zircon-type ZrSiO₄, H interstitial, charge 0, spin 1/2, about C1 symmetry, nucleus: O with 1 Si at 1.61 Å and 2 Zr at 2.16 to 2.19 Å, 2.16 Å from the atom with the most spin by PBEsol on HSE06 geometries (remark: this charge is never the stable one; the sign means little, as η is near 1) → quadrupole coupling eQVzz/h of ¹⁷O -2.51 MHz
tetragonal hafnium orthosilicate (space group I4₁/amd, No. 141), substitutional P on the Si site adjacent to substitutional Y on the Hf site, charge +1, spin 1/2, about Cs symmetry, nucleus: O with 1 Si at 1.59 Å, 1 Hf at 2.12 Å and 1 Y at 2.35 Å, 2.52 Å from the atom with the most spin by r2SCAN on HSE06 geometries → quadrupole coupling eQVzz/h of ¹⁷O -2.70 MHz, net spin on the atom (in its Voronoi cell) 0.039 electrons
monoclinic HfO2 (space group P21/c), Sr on Hf's site next to Ta on Hf's site, charge -2, spin 1/2, about C1 symmetry, nucleus: O with 3 Hf at 2.06 to 2.33 Å and 1 Ta at 2.29 Å, 2.29 Å from the atom with the most spin by r2SCAN on HSE06 geometries (remark: the sign means little, as η is near 1) → quadrupole coupling eQVzz/h of ¹⁷O 1.20 MHz
monoclinic zirconium dioxide, substitutional Cl on the O site adjacent to substitutional Ga on the Zr site, charge -1, spin 1/2, on the O site with 3 Zr at a mean 2.09 Å, about C1 symmetry, nucleus: O with 4 Zr at 2.12 to 2.30 Å, 2.12 Å from the atom with the most spin by DD-PBE0 on HSE06 geometries (remark: this charge is never the stable one; the sign means little, as η is near 1) → quadrupole coupling eQVzz/h of ¹⁷O 0.31 MHz
rutile GeO2 (space group P42/mnm), Al on Ge's site next to Al on Ge's site, charge 0, spin 1, about Cs symmetry, nucleus: O with 1 Ge at 1.97 Å and 2 Al at 1.98 to 2.02 Å, with the most spin by r2SCAN on HSE06 geometries → quadrupole coupling eQVzz/h of ¹⁷O -10.1 MHz, net spin on the atom (in its Voronoi cell) 0.722 electrons
α-aluminum oxide (space group R3̄c, No. 167), substitutional F on the O site adjacent to substitutional Zn on the Al site, charge +1, spin 1/2, about C1 symmetry, nucleus: O with 3 Al at 1.91 to 2.00 Å, with the most spin by r2SCAN on HSE06 geometries → quadrupole coupling eQVzz/h of ¹⁷O -8.74 MHz, net spin on the atom (in its Voronoi cell) 0.556 electrons
ordered Hf₀.₅Zr₀.₅O₂ (space group Pc, No. 7), substitutional N on the O site adjacent to substitutional Y on the Zr site, polar orthorhombic phase, Hf and Zr in alternate (001) planes, charge +3, spin 1/2, on the O site with 1 Hf and 2 Zr at a mean 2.11 Å, about C1 symmetry, nucleus: O with 2 Hf at 2.06 to 2.36 Å and 2 Zr at 2.16 to 2.22 Å, 3.5 Å from the atom with the most spin by PBEsol on HSE06 geometries (remark: the sign means little, as η is near 1) → quadrupole coupling eQVzz/h of ¹⁷O 0.94 MHz
monoclinic gallium(III) oxide, substitutional Sb on the Ga site, charge +1, spin 1/2, on the Ga site with 6 O at a mean 2.00 Å, about Cs symmetry, nucleus: O with 2 Ga at 1.85 Å and 1 Sb at 2.07 Å, 2.07 Å from the atom with the most spin by r2SCAN on HSE06 geometries (remark: this charge is never the stable one) → quadrupole coupling eQVzz/h of ¹⁷O 6.78 MHz, net spin on the atom (in its Voronoi cell) 0.090 electrons